Relaxed structures from a DFT study of the aqueous cleavage of the Si-O bond of Si(OSiH3)(CH3)2-OSiH3 (a cluster model of a low-k organosilicate) by HF2⁻ with NH4⁺; 3 further explicit waters, its parts already together

They can include metastable forms and fragments. Learned potentials proposed many of the starting structures.

The reactants' complex (2 C, 2 F, 23 H, 1 N, 5 O and 3 Si atoms, singlet), relaxed in B3LYP-D4 in a continuum of water:
36
pbc="F F F"
C -0.007 -1.647 -0.904
Si -1.338 -0.374 -0.988
C -2.602 -0.656 -2.308
O -0.626 1.111 -1.203
Si -1.002 2.681 -0.828
O -2.099 -0.286 0.492
Si -3.622 -0.381 1.134
F 3.418 -1.197 1.638
F 1.512 -2.026 2.639
N 2.305 1.317 1.362
O -0.081 0.222 2.472
O 3.545 -1.218 -1.032
O 2.237 1.176 -1.488
H 0.695 -1.429 -0.086
H -0.446 -2.643 -0.731
H 0.56 -1.68 -1.849
H -3.354 0.15 -2.318
H -3.124 -1.615 -2.15
H -2.12 -0.688 -3.298
H -0.515 3 0.534
H -2.471 2.875 -0.887
H -0.331 3.553 -1.817
H -4.218 -1.704 0.832
H -3.494 -0.202 2.597
H -4.479 0.687 0.565
H 2.4 -1.666 2.175
H 2.27 1.44 0.326
H 1.352 1.096 1.728
H 2.906 0.492 1.562
H 2.677 2.158 1.812
H 0.378 -0.639 2.571
H -0.79 0.055 1.822
H 3.027 -1.971 -1.356
H 3.493 -1.279 -0.047
H 2.665 0.288 -1.419
H 1.279 1.002 -1.553

The products' complex (2 C, 2 F, 23 H, 1 N, 5 O and 3 Si atoms, singlet), relaxed in B3LYP-D4 in a continuum of water:
36
pbc="F F F"
C 2.247 2.135 2.407
Si 1.369 1.07 1.181
C 0.604 1.942 -0.248
O 0.224 0.147 1.933
Si 0.001 -0.759 3.306
O 0.471 -2.011 -0.994
Si 1.392 -3.035 -0.095
F -2.027 -1.947 -1.023
F 2.472 0.018 0.593
N -1.859 -0.123 -2.972
O -2.375 0.063 0.625
O -2.831 1.982 -1.27
O 1.028 -0.327 -3.058
H 2.695 1.527 3.21
H 1.541 2.847 2.866
H 3.049 2.711 1.918
H -0.137 2.676 0.106
H 1.374 2.478 -0.825
H 0.096 1.231 -0.916
H -0.893 -1.887 2.969
H -0.631 0.091 4.342
H 1.304 -1.26 3.8
H 2.798 -2.862 -0.526
H 1.286 -2.761 1.36
H 0.983 -4.449 -0.318
H -0.546 -2.034 -0.964
H -2.36 -0.294 -3.848
H -2.014 -0.911 -2.289
H -0.836 -0.058 -3.152
H -2.199 0.754 -2.526
H -1.494 0.181 1.025
H -2.27 -0.732 0.037
H -2.658 1.359 -0.517
H -2.192 2.701 -1.148
H 1.454 0.468 -2.706
H 0.935 -0.931 -2.28

An intermediate (2 C, 2 F, 23 H, 1 N, 5 O and 3 Si atoms, singlet), relaxed in B3LYP-D4 in a continuum of water:
36
pbc="F F F"
C 0.892 1.551 0.639
Si 0.41 0.768 -0.989
C 0.545 1.685 -2.616
O -0.199 -0.823 -0.997
Si 0.338 -2.214 -1.7
O -1.392 1.31 -0.768
Si -2.68 0.543 -1.471
F 2.066 0.035 -1.211
F -2.072 2.839 0.909
N 3.256 -1.217 0.901
O -2.45 0.82 2.715
O 1.241 -1.589 2.786
O -1.187 -1.384 1.61
H 1.977 1.526 0.813
H 0.562 2.601 0.669
H 0.395 1.033 1.473
H 0.075 2.678 -2.54
H 0.003 1.13 -3.4
H 1.586 1.805 -2.948
H 0.809 -1.973 -3.085
H 1.425 -2.845 -0.91
H -0.816 -3.145 -1.735
H -3.79 1.528 -1.543
H -3.152 -0.619 -0.68
H -2.351 0.096 -2.845
H 2.498 -1.382 1.614
H 3.657 -2.116 0.612
H 3.996 -0.64 1.313
H 2.855 -0.73 0.069
H -1.727 2.181 0.144
H -2.364 1.594 2.116
H -3.404 0.678 2.802
H 1.268 -2.455 3.22
H 0.335 -1.528 2.377
H -1.651 -0.59 1.969
H -0.955 -1.153 0.687

An intermediate (2 C, 2 F, 23 H, 1 N, 5 O and 3 Si atoms, singlet), relaxed in B3LYP-D4 in a continuum of water:
36
pbc="F F F"
C 0.305 -1.028 1.691
Si 0.03 -0.969 -0.154
C -0.292 0.619 -1.081
O -0.23 -2.413 -0.956
Si 0.645 -3.452 -1.877
O -1.971 -1.163 0.236
Si -2.879 -2.467 -0.251
F 1.738 -0.987 -0.569
F -2.95 0.623 1.485
N -1.498 2.813 1.363
O 1.206 2.402 2.037
O 2.67 3.128 -0.148
O 3.263 0.938 -1.681
H 1.352 -0.82 1.959
H -0.345 -0.308 2.21
H 0.046 -2.03 2.069
H -1.327 0.977 -1.009
H -0.053 0.463 -2.146
H 0.382 1.407 -0.71
H 1.2 -2.777 -3.076
H 1.757 -4.059 -1.105
H -0.278 -4.527 -2.315
H -4.251 -2.217 0.266
H -2.388 -3.735 0.333
H -2.955 -2.576 -1.725
H -2.078 1.923 1.422
H -1.545 3.186 0.409
H -0.496 2.624 1.606
H -1.875 3.516 2.006
H -2.427 -0.367 0.801
H 1.387 1.469 2.222
H 1.77 2.626 1.253
H 2.91 2.354 -0.719
H 3.514 3.547 0.079
H 2.965 1.06 -2.596
H 2.695 0.22 -1.324
